Computed values

Pb2STe [R-3m], at 2 GPa
functional: rVV10
remark: without LO-TO splitting
top optical phonon: 171 cm-1

AgPdO2 [Pmmm]
functional: WC
volume: 13.5 Å³/atom